Simulation summary

At the r²SCAN+SOC level, Hf2Ta2V3C7 (hafnium tantalum vanadium carbide) (R-3m, #166) (remark: doubtful: it includes the strain energy of another functional's geometry) shows an E_form of -0.7 eV atom⁻¹.